{"formula": "wurtzite CdS", "sg": "No. 186", "case": "C(S) center", "xc": "r²SCAN+rVV10", "distance between C and its nearest neighbor S in the +3 charge state [angstrom]": 1.59, "magnitude of the C displacement from its lattice site for defect charge +3 [angstrom]": 1.44, "distance between C and its nearest neighbor Cd in the 0 charge state [angstrom]": 2.23, "magnitude of the C displacement from its lattice site for defect charge 0 [angstrom]": 0.06}
{"formula": "triclinic ordered GeSe0.75S0.25", "sg": "No. 2", "case": "C(i) center, alloy with an ordered atomic arrangement", "xc": "r²SCAN+rVV10", "distance between C and its nearest neighbor S in the +2 charge state [angstrom]": 1.80, "distance between C and its nearest neighbor S in the +1 charge state [angstrom]": 1.77, "distance between C and its nearest neighbor S in the 0 charge state [angstrom]": 1.79, "distance between C and its nearest neighbor S in the -1 charge state [angstrom]": 1.72, "distance between C and its nearest neighbor S in the -2 charge state [angstrom]": 1.75}